Simulation summary

Calculations on SrCd6ZnAg3 in Amm2 with PBEsol yield a density of states within about 0.4 eV of the Fermi energy of 0.397 states/eV per atom, a highest zone-center phonon frequency of the computed cell of 157.8 cm⁻¹ and an energy relative to the composition-weighted average of SrCd6Zn4 and SrCd6Ag4 in their P-6m2 forms of 0.994 meV/atom.
Calculations on Ba3 Ge3 Pb1 Sn2 Sr3 in C2 with TM yield a density of states within about 0.4 eV of the Fermi energy of 0.455 states/eV per atom.
With HSE06, we obtain for a Nb_{W} center (site 1 of 5) in ordered WGe0.2Si1.8 in I4mm (dopant: Nb, 20%) a density of states within about 0.4 eV of the Fermi energy of 0.141 states/eV per atom.
With PBEsol, we obtain for Fe4 In1 Ta1 in F-43m a density of states within about 0.4 eV of the Fermi energy of 0.819 states/eV per atom, a spin polarization near EF of -5.23 % and a max. atomic spin moment ms of 1.800 Bohr magnetons.